Computed values

- low-density amorphous InGaZnO4 (5.53 g/cm³), Zn atom (neighbours O at 1.91, 2.01, 2.02 and 2.12 Å; H at 1.79 Å; nearest metal In at 3.04 Å; 1.79 Å from the defect) at interstitial H (charge 0; as H on metal; nearest metals Zn at 1.8 Å, Zn at 1.8 Å, Zn at 3.4 Å, Zn at 3.4 Å and Ga at 3.5 Å): HSE06 on r2SCAN geometries (remark: a learned potential made the glass; this form is never the stable one in HSE06) s-channel spin population in the atom's projector augmented-wave sphere -0.010 electrons, p-orbital spin population in the atom's PAW sphere 0.009 electrons, d-orbital spin population in the atom's PAW sphere 0.058 electrons